compound & symmetry & system & theory & remark & lowest zone-centre optic mode frequency (negative when imaginary) [cm⁻¹] \\
\hline
VSi & Cmmm & on the lattice of TiSi & AM05 & - & 89.67 \\
tetragonal ScInN₂ & P4/mmm & uniaxial strain ∥ [110]: -1% & PW91 & - & 140.7 \\
tetragonal CsZn₂Al₂ & I4/mmm & - & PET-OMat-S (machine-learned potential) & - & 35.32 \\
tetragonal Ga₂PSb & P4̄m2 & same cell size and shape as Ga₂AsSb & PET-OMAD-S (machine-learned potential) & - & 77.12 \\
AlSb & Pmmn & +1.6% biaxial strain in the (100) plane & r²SCAN & doubtful: differences from other cells or methods may come from unequal k-meshes, smearings or other settings & 139.1 \\
MgHg3S4 & Pm & - & PET-OMat-S (machine-learned potential) & - & 25.81 \\
trigonal CdMg₃O₄ & P3m1 & - & PET-OMat-S (machine-learned potential) & - & 67.39 \\
GeSiC2 & R3m & - & PBE & - & 168.4 \\
B2 nickel monoaluminide & - & biaxial ε∥ = +1.6%, (110) plane & EAM (force field) & - & 296.7 \\
orthorhombic SrBiO₂I & Cmcm & uniaxial strain ∥ [100]: -1.5% & PET-OMAD-S (machine-learned potential) & - & 51.67 \\
tantalum(IV) sulfide & - & nanosheet & PET-MAD-S 1.6 (machine-learned potential) & - & 217.3 \\
cubic potassium sulphide & Fm3̄m & - & vdW-DF-cx & - & 126.7 \\